Calculated properties

MgTe [P42/mnm]
functional: r²SCAN
a: 7.794 Å
lattice parameter c: 4.641 Å
volumetric mass density: 3.579 g/cc
⟨d_NN⟩: 2.782 Å
smallest first-neighbour distance of magnesium: 2.782 Å
longest Mg bond length in the first coordination shell: 2.817 Å
experiment: MgTe (wurtzite, P63mc): density 3.85 g/cm³